formula	system	method	Bader charge of C (ground state) [e]	Bader charge of C (with the core hole, counting its charge) [e]	range of the initial-state C 1s shifts over the like atoms (highest less lowest) [eV]
α-cristobalite SiO2(101) with 4.9 OCH3 per nm²	surface C atom (bonded to 3 H and O; level with the surface's top heavy atom; one of 8 alike)	r²SCAN on r²SCAN+rVV10 geometries	0.46	-0.58	0.20